Computed values

According to PBE0-D3(BJ)/SMD//B3LYP-D4, the Si–O bond cleavage of Si(CH2Cl)(CH3)2–OSiH3 by H3PO4 in aqueous solution (cluster model of a silylated oxide or low-k dielectric film) (3 further explicit waters, etchant at 1 mol/L, direct path with no adduct) (remark: this method missed its lab check) has an effective activation Gibbs energy at 25 °C (maximum rise above the lowest preceding minimum, reactants included) of 103.1 kJ mol⁻¹ and a log10 of the reaction rate per bond in 1/s from the Eyring equation at 25 °C with 1 M etchant of -5.3. At the ωB97M-V/C-PCM//B3LYP-D4 level, aqueous-phase silicon–nitrogen bond hydrolysis assisted by NH3 in silicon nitride modeled as the Si(NH2)(OH)2-NHSiH3 cluster (3 further explicit waters, etchant at 1 mol/L, an alternative to the lowest path found, associative path) (remark: this method missed its lab check; ωB97M-V's Si-N barriers are far below those from measured etch rates) shows an effective activation Gibbs energy at 25 °C (maximum rise above the lowest preceding minimum, reactants included) of 60.4 kJ mol⁻¹. At the PBE0-D3(BJ)/SMD//B3LYP-D4 level, the Si–O bond-breaking reaction of the HF2⁻ anion with the zirconium silicate cluster SiF3-OZr(OH)3 in water (3 further explicit waters, etchant at 1 mol/L, associative path) (remark: this method missed its lab check; the metal has fewer neighbors than in many solids, so may react far more easily than its film; the metal may hold too few waters; forms with a further bridge, which can be much lower, were left out) shows an effective activation Gibbs energy at 25 °C (maximum rise above the lowest preceding minimum, reactants included) of 51.6 kJ mol⁻¹ and a log10 of the reaction rate per bond in 1/s from the Eyring equation at 25 °C with 1 M etchant of 3.8. At the r2SCAN-D4/SMD//B3LYP-D4 level, Si(OH)3–CH3 + HF2⁻(aq) (Si–C cleavage, low-k SiCOH cluster model) (4 further explicit waters, etchant at 1 mol/L, associative path) (remark: this method missed its lab check) shows an effective activation Gibbs energy at 25 °C (maximum rise above the lowest preceding minimum, reactants included) of 138.7 kJ mol⁻¹ and a log10 of the reaction rate per bond in 1/s from the Eyring equation at 25 °C with 1 M etchant of -11.5. According to r2SCAN-D4/SMD//B3LYP-D4, aqueous W-O scission with HBr as the etching species (WO2(OH)-OWO2OH cluster for WO3) (3 further explicit waters, etchant at 1 mol/L, its parts already together, an alternative to the lowest path found, a path on which the metal first binds the new group) (remark: this method missed its lab check; the metal has fewer neighbors than in many solids, so may react far more easily than its film; the metal may hold too few waters; ωB97M-V's barriers on metals are below measured ones; forms with a further bridge, which can be much lower, were left out) has an effective activation Gibbs energy at 25 °C (maximum rise above the lowest preceding minimum, reactants included) of 56.3 kJ mol⁻¹. At the ωB97M-V/SMD//B3LYP-D4 level, the aqueous-phase H3PO4 attack that cleaves the Al–O bond of the Al-silicate model cluster Al(OH)2(H2O)-OSi(OH)3 (3 further explicit waters, etchant at 1 mol/L, an alternative to the lowest path found, a path on which the metal first binds the new group) (remark: this method missed its lab check; the metal has fewer neighbors than in many solids, so may react far more easily than its film; the metal may hold too few waters; ωB97M-V's barriers on metals are below measured ones; forms with a further bridge, which can be much lower, were left out) shows an effective activation Gibbs energy at 25 °C (maximum rise above the lowest preceding minimum, reactants included) of 45.9 kJ mol⁻¹. According to r2SCAN-D4/SMD//B3LYP-D4, the aqueous oxidation of the Ge-Si bond of GeH2(OH)-SiH3 (a cluster model of SiGe) by H2SO5 (3 further explicit waters, etchant at 1 mol/L, its parts already together, an alternative to the lowest path found, one-step oxidation) (remark: this method missed its lab check; ωB97M-V's barriers for Ge and SiGe are far above those from measured etch rates) has an effective activation Gibbs energy at 25 °C (maximum rise above the lowest preceding minimum, reactants included) of 64.9 kJ mol⁻¹. According to PBE0-D3(BJ)/SMD//B3LYP-D4, the aqueous cleavage of the Ti-N bond of TiF3-NHTi(OH)3 (a cluster model of the oxidised surface of a nitride of Ti) by HF2⁻ (3 further explicit waters, etchant at 1 mol/L, an alternative to the lowest path found, a path on which the metal first binds the new group) (remark: this method missed its lab check; rough, as a constrained structure stands in for a saddle; the metal has fewer neighbors than in many solids, so may react far more easily than its film; the metal may hold too few waters; ωB97M-V's barriers on metals are below measured ones; forms with a further bridge, which can be much lower, were left out) has an effective activation Gibbs energy at 25 °C (maximum rise above the lowest preceding minimum, reactants included) of 55.7 kJ mol⁻¹. At the ωB97M-V/SMD//B3LYP-D4 level, the Si–N bond-breaking reaction between HF and SiF3-NHSi(NH2)3 (silicon nitride in the cluster approximation) under aqueous conditions (3 further explicit waters, etchant at 1 mol/L, an alternative to the lowest path found, associative path) (remark: this method missed its lab check; ωB97M-V's Si-N barriers are far below those from measured etch rates) shows an effective activation Gibbs energy at 25 °C (maximum rise above the lowest preceding minimum, reactants included) of 60.4 kJ mol⁻¹. At the ωB97M-V/C-PCM//B3LYP-D4 level, the oxidation of the Ge–Si bond in the SiGe cluster model GeH(OH)2-SiH3 by HO2⁻ in water (3 further explicit waters, etchant at 1 mol/L, multistep oxidation) (remark: this method missed its lab check; ωB97M-V's barriers for Ge and SiGe are far above those from measured etch rates) shows a free energy of activation ΔG_act (25 °C, max. rise from reactants or any prior minimum, even off-path) of 49.6 kJ mol⁻¹ and a log10 of the reaction rate per bond in 1/s from the Eyring equation at 25 °C with 1 M etchant of 4.1. According to PBE0-D3(BJ)/SMD//B3LYP-D4, Zn–Te bond oxidation in Zn(OH)(H2O)2-TeH (ZnTe cluster model) by aqueous Br2 (3 further explicit waters, etchant at 1 mol/L, multistep oxidation) (remark: this method missed its lab check; the metal has fewer neighbors than in many solids, so may react far more easily than its film; the metal may hold too few waters; ωB97M-V's barriers on metals are below measured ones) has an effective activation Gibbs energy at 25 °C (maximum rise above the lowest preceding minimum, reactants included) of 24.3 kJ mol⁻¹ and a log10 of the reaction rate per bond in 1/s from the Eyring equation at 25 °C with 1 M etchant of 8.5. At the ωB97M-V/SMD//B3LYP-D4 level, Sn–O bond cleavage in Sn(OH)3-OSn(OH)3 (a cluster model of SnO2) by aqueous NH2OH attacking through its O atom (3 further explicit waters, etchant at 1 mol/L, a path on which the metal first binds the new group) (remark: this method missed its lab check; the metal has fewer neighbors than in many solids, so may react far more easily than its film; the metal may hold too few waters; ωB97M-V's barriers on metals are below measured ones; forms with a further bridge, which can be much lower, were left out) shows an effective activation Gibbs energy at 25 °C (maximum rise above the lowest preceding minimum, reactants included) of 41.9 kJ mol⁻¹ and a log10 of the reaction rate per bond in 1/s from the Eyring equation at 25 °C with 1 M etchant of 5.5. At the ωB97M-V/C-PCM//B3LYP-D4 level, the aqueous reaction of water with the AlN model cluster AlCl2(H2O)-NHAl(OH)2(H2O) that breaks the Al–N bond (3 further explicit waters, in pure water, hydrolysis) (remark: this method missed its lab check; the metal has fewer neighbors than in many solids, so may react far more easily than its film; the metal may hold too few waters; ωB97M-V's barriers on metals are below measured ones; forms with a further bridge, which can be much lower, were left out) shows an effective activation Gibbs energy at 25 °C (maximum rise above the lowest preceding minimum, reactants included) of 67.2 kJ mol⁻¹ and a log10 of the per-bond transition state theory rate in s⁻¹ at 25 °C in pure H2O of 1.0. According to r2SCAN-D4/SMD//B3LYP-D4, the aqueous cleavage of the Si-Si bond of Si(SiH3)2F-SiH3 (a cluster model of silicon) by NH2O⁻ (3 further explicit waters, etchant at 1 mol/L, associative path) (remark: this method missed its lab check; rough, as its top isn't a saddle) has a free energy of activation ΔG_act (25 °C, max. rise from reactants or any prior minimum, even off-path) of 64.4 kJ mol⁻¹ and a log10 of the reaction rate per bond in 1/s from the Eyring equation at 25 °C with 1 M etchant of 1.5. At the ωB97M-V/C-PCM//B3LYP-D4 level, the aqueous cleavage of the Ge-H bond of GeH3-H by HF2⁻ with NH4⁺ (3 further explicit waters, etchant at 1 mol/L, its parts already together, direct path with no adduct) (remark: this method missed its lab check; ωB97M-V's barriers for Ge and SiGe are far above those from measured etch rates) shows an effective activation Gibbs energy at 25 °C (maximum rise above the lowest preceding minimum, reactants included) of 129.7 kJ mol⁻¹ and a log10 of the per-bond transition state theory rate in s⁻¹ at 25 °C with 1 M preformed etchant complex of -9.9. At the ωB97M-V/C-PCM//B3LYP-D4 level, aqueous Ti-O scission with H3PO4 as the etching species (Ti(OH)F2-OTi(OH)3 cluster for TiO2) (3 further explicit waters, etchant at 1 mol/L, an alternative to the lowest path found, a path on which the metal first binds the new group) (remark: this method missed its lab check; the metal has fewer neighbors than in many solids, so may react far more easily than its film; the metal may hold too few waters; ωB97M-V's barriers on metals are below measured ones; forms with a further bridge, which can be much lower, were left out) shows an effective activation Gibbs energy at 25 °C (maximum rise above the lowest preceding minimum, reactants included) of 68.0 kJ mol⁻¹.